RhAsSe (space group P2$_1$3, no. 198) (biaxial ε$_∥$ = +1.5%, (111) plane) was studied in GGA-PBEsol, where its static permittivity equals 27.
ZnAl$_4$As$_4$S (space group R3m, no. 160) (biaxial ε$_∥$ = +2.4%, (0001) plane) was studied in r2SCAN+D3(BJ)-ATM, where its static permittivity equals 11.